First-principles data

vertical heterostructure of one MoSe$_{2}$ monolayer on one polar α-In$_{2}$Se$_{3}$-type In$_{2}$S$_{3}$ monolayer, 2×2 on √3×√3 cells, rotated by 30°, the polar layer strained to fit, as the polar layer's dipole switches from away from MoSe2 to toward it
functional: r²SCAN+rVV10
remark: not checked against measurements; rough, as the gap is nearly or fully closed
energy difference per unit area (final minus initial): 0.73 meV/Å²
change in the conduction band discontinuity ΔE$_{c}$ (MoSe$_{2}$ minus polar layer): -1.484 eV
relative electrostatic potential shift ΔV$_{avg}$ (MoSe$_{2}$ atomic-site average minus polar-layer atomic-site average): 1.509 V

vertical heterostructure of one SnSe$_{2}$ monolayer on one polar α-In$_{2}$Se$_{3}$-type Ga$_{2}$Se$_{3}$ monolayer, 1×1 on 1×1 cells, the polar layer strained to fit, as the polar layer's dipole switches from away from SnSe2 to toward it
functional: r²SCAN+rVV10
remark: not checked against measurements; rough, as the gap is nearly or fully closed
energy difference per unit area (final minus initial): 0.81 meV/Å²
shift in VB offset, SnSe$_{2}$ VB top minus polar-layer VB top: -1.208 eV
change in the conduction band discontinuity ΔE$_{c}$ (SnSe$_{2}$ minus polar layer): -1.333 eV
relative electrostatic potential shift ΔV$_{avg}$ (SnSe$_{2}$ atomic-site average minus polar-layer atomic-site average): 1.165 V

monolayer WSe2 on a polar monolayer of α-In2Se3-type In2S3, 2×2 on √3×√3 cells, rotated by 30°, the polar layer strained to fit, as the polar layer's dipole switches from away from WSe2 to toward it
functional: optB86b-vdW
remark: not checked against measurements; rough, as the gap is nearly or fully closed
energy difference per unit area (final minus initial): 1.23 meV/Å²
change in the conduction band discontinuity ΔE$_{c}$ (WSe$_{2}$ minus polar layer): -1.101 eV
relative electrostatic potential shift ΔV$_{avg}$ (WSe$_{2}$ atomic-site average minus polar-layer atomic-site average): 1.068 V

monolayer PtSe2 on a polar monolayer of α-In2Se3-type Ga2S3, 1×1 on 1×1 cells, the polar layer strained to fit, as the polar layer's dipole switches from away from PtSe2 to toward it
functional: optB86b-vdW
remark: not checked against measurements
energy difference per unit area (final minus initial): 2.21 meV/Å²
change in the electrostatic potential step ΔV (vacuum above minus vacuum below): 2.435 V
relative electrostatic potential shift ΔV$_{avg}$ (PtSe$_{2}$ atomic-site average minus polar-layer atomic-site average): 1.105 V

vertical heterostructure of one PtSe$_{2}$ monolayer on one polar α-In$_{2}$Se$_{3}$-type Ga$_{2}$Se$_{3}$ monolayer, 1×1 on 1×1 cells, the polar layer strained to fit, as the polar layer's dipole switches from away from PtSe2 to toward it
functional: rev-vdW-DF2
remark: not checked against measurements
energy difference per unit area (final minus initial): 1.98 meV/Å²
change in the electrostatic potential step ΔV (vacuum above minus vacuum below): 2.137 V
relative electrostatic potential shift ΔV$_{avg}$ (PtSe$_{2}$ atomic-site average minus polar-layer atomic-site average): 1.000 V

single PtSe$_{2}$ sheet placed on a single polar sheet of CuInP$_{2}$Se$_{6}$, √3×√3 on 1×1 cells, rotated by 30°, the polar layer strained to fit, as the polar layer's dipole switches from away from PtSe2 to toward it
functional: r²SCAN+rVV10
remark: not checked against measurements
energy difference per unit area (final minus initial): -1.05 meV/Å²
change in the electrostatic potential step ΔV (vacuum above minus vacuum below): 0.677 V
shift in VB offset, PtSe$_{2}$ VB top minus polar-layer VB top: -0.289 eV
change in the conduction band discontinuity ΔE$_{c}$ (PtSe$_{2}$ minus polar layer): -0.364 eV
relative electrostatic potential shift ΔV$_{avg}$ (PtSe$_{2}$ atomic-site average minus polar-layer atomic-site average): 0.308 V

monolayer SnS2 on a polar monolayer of α-In2Se3-type Ga2S3, 1×1 on 1×1 cells, the polar layer strained to fit, as the polar layer's dipole switches from away from SnS2 to toward it
functional: r²SCAN+rVV10
remark: not checked against measurements
energy difference per unit area (final minus initial): 0.52 meV/Å²
change in the electrostatic potential step ΔV (vacuum above minus vacuum below): 3.024 V
shift in VB offset, SnS$_{2}$ VB top minus polar-layer VB top: -1.512 eV
change in the conduction band discontinuity ΔE$_{c}$ (SnS$_{2}$ minus polar layer): -1.618 eV
relative electrostatic potential shift ΔV$_{avg}$ (SnS$_{2}$ atomic-site average minus polar-layer atomic-site average): 1.486 V

vertical heterostructure of one WSe$_{2}$ monolayer on one polar α-In$_{2}$Se$_{3}$-type Ga$_{2}$Se$_{3}$ monolayer, 2×2 on √3×√3 cells, rotated by 30°, the polar layer strained to fit, as the polar layer's dipole switches from away from WSe2 to toward it
functional: r²SCAN+rVV10
remark: not checked against measurements
energy difference per unit area (final minus initial): 0.90 meV/Å²
shift in VB offset, WSe$_{2}$ VB top minus polar-layer VB top: -1.158 eV
change in the conduction band discontinuity ΔE$_{c}$ (WSe$_{2}$ minus polar layer): -1.142 eV
relative electrostatic potential shift ΔV$_{avg}$ (WSe$_{2}$ atomic-site average minus polar-layer atomic-site average): 1.149 V

single WS$_{2}$ sheet placed on a single polar sheet of CuGaP$_{2}$Se$_{6}$, 2×2 on 1×1 cells, the polar layer strained to fit, as the polar layer's dipole switches from away from WS2 to toward it
functional: HSE06-D3(BJ) on r²SCAN+rVV10 geometries
remark: not checked against measurements; probably too large, from the D3 term
energy difference per unit area (final minus initial): -3.93 meV/Å²

monolayer MoS2 on a polar monolayer of CuInP2S6, 2×2 on 1×1 cells, the polar layer strained to fit, as the polar layer's dipole switches from away from MoS2 to toward it
functional: rev-vdW-DF2
remark: not checked against measurements
energy difference per unit area (final minus initial): -1.53 meV/Å²
change in the electrostatic potential step ΔV (vacuum above minus vacuum below): 0.821 V
shift in VB offset, MoS$_{2}$ VB top minus polar-layer VB top: -0.369 eV
change in the conduction band discontinuity ΔE$_{c}$ (MoS$_{2}$ minus polar layer): -0.450 eV
relative electrostatic potential shift ΔV$_{avg}$ (MoS$_{2}$ atomic-site average minus polar-layer atomic-site average): 0.395 V

vertical heterostructure of one WS$_{2}$ monolayer on one polar α-In$_{2}$Se$_{3}$-type Al$_{2}$Se$_{3}$ monolayer, 2×2 on √3×√3 cells, rotated by 30°, the polar layer strained to fit, as the polar layer's dipole switches from away from WS2 to toward it
functional: HSE06-D3(BJ) on r²SCAN+rVV10 geometries
remark: not checked against measurements
energy difference per unit area (final minus initial): 0.64 meV/Å²
change in the electrostatic potential step ΔV (vacuum above minus vacuum below): 4.012 V

monolayer BN on a polar monolayer of CuInP2Se6, √7×√7 on 1×1 cells, rotated by 19°, the polar layer strained to fit, as the polar layer's dipole switches from away from BN to toward it
functional: r²SCAN+rVV10
remark: not checked against measurements
energy difference per unit area (final minus initial): -1.08 meV/Å²
change in the electrostatic potential step ΔV (vacuum above minus vacuum below): 0.767 V
shift in VB offset, BN VB top minus polar-layer VB top: -0.354 eV
relative electrostatic potential shift ΔV$_{avg}$ (BN atomic-site average minus polar-layer atomic-site average): 0.396 V

monolayer HfSe2 on a polar monolayer of α-In2Se3-type Ga2Se3, 1×1 on 1×1 cells, the polar layer strained to fit, as the polar layer's dipole switches from away from HfSe2 to toward it
functional: HSE06-D3(BJ) on r²SCAN+rVV10 geometries
remark: not checked against measurements
energy difference per unit area (final minus initial): 1.20 meV/Å²

vertical heterostructure of one GaS monolayer on one polar α-In$_{2}$Se$_{3}$-type Ga$_{2}$S$_{3}$ monolayer, 1×1 on 1×1 cells, the polar layer strained to fit, as the polar layer's dipole switches from away from GaS to toward it
functional: r²SCAN+rVV10
remark: not checked against measurements
energy difference per unit area (final minus initial): 0.32 meV/Å²
change in the electrostatic potential step ΔV (vacuum above minus vacuum below): 3.179 V
relative electrostatic potential shift ΔV$_{avg}$ (GaS atomic-site average minus polar-layer atomic-site average): 1.575 V

vertical heterostructure of one InSe monolayer on one polar α-In$_{2}$Se$_{3}$-type Al$_{2}$Te$_{3}$ monolayer, 1×1 on 1×1 cells, the polar layer strained to fit, as the polar layer's dipole switches from away from InSe to toward it
functional: optB86b-vdW
remark: not checked against measurements; rough, as the gap is nearly or fully closed
energy difference per unit area (final minus initial): 0.38 meV/Å²
change in the electrostatic potential step ΔV (vacuum above minus vacuum below): 2.360 V
change in the conduction band discontinuity ΔE$_{c}$ (InSe minus polar layer): -1.122 eV
relative electrostatic potential shift ΔV$_{avg}$ (InSe atomic-site average minus polar-layer atomic-site average): 1.088 V

monolayer BN on a polar monolayer of α-In2Se3-type In2Te3, √3×√3 on 1×1 cells, rotated by 30°, the polar layer strained to fit, as the polar layer's dipole switches from away from BN to toward it
functional: r²SCAN+rVV10
remark: not checked against measurements
energy difference per unit area (final minus initial): 0.40 meV/Å²
change in the electrostatic potential step ΔV (vacuum above minus vacuum below): 1.972 V
relative electrostatic potential shift ΔV$_{avg}$ (BN atomic-site average minus polar-layer atomic-site average): 0.968 V

monolayer H-WTe2 on a polar monolayer of α-In2Se3, 2×2 on √3×√3 cells, rotated by 30°, the polar layer strained to fit, as the polar layer's dipole switches from away from H-WTe2 to toward it
functional: r²SCAN+rVV10
remark: not checked against measurements; rough, as the gap is nearly or fully closed
energy difference per unit area (final minus initial): 1.59 meV/Å²
change in the electrostatic potential step ΔV (vacuum above minus vacuum below): 2.205 V
change in the conduction band offset (H-WTe2's edge minus the polar layer's): -0.891 eV
change in the mean electrostatic potential at H-WTe2's atoms relative to the polar layer's: 0.924 V

monolayer H-MoTe2 on a polar monolayer of α-In2Se3, 2×2 on √3×√3 cells, rotated by 30°, the polar layer strained to fit, as the polar layer's dipole switches from away from H-MoTe2 to toward it
functional: optB86b-vdW
remark: not checked against measurements; rough, as the gap is nearly or fully closed
energy difference per unit area (final minus initial): 1.71 meV/Å²
change in the conduction band offset (H-MoTe2's edge minus the polar layer's): -0.802 eV
change in the mean electrostatic potential at H-MoTe2's atoms relative to the polar layer's: 0.783 V

single BN sheet placed on a single polar sheet of CuBiP$_{2}$Se$_{6}$, √7×√7 on 1×1 cells, rotated by 19°, the polar layer strained to fit, as the polar layer's dipole switches from away from BN to toward it
functional: optB86b-vdW
remark: not checked against measurements
energy difference per unit area (final minus initial): -0.74 meV/Å²
change in the electrostatic potential step ΔV (vacuum above minus vacuum below): 0.605 V
shift in VB offset, BN VB top minus polar-layer VB top: -0.273 eV
change in the conduction band discontinuity ΔE$_{c}$ (BN minus polar layer): -0.354 eV
relative electrostatic potential shift ΔV$_{avg}$ (BN atomic-site average minus polar-layer atomic-site average): 0.310 V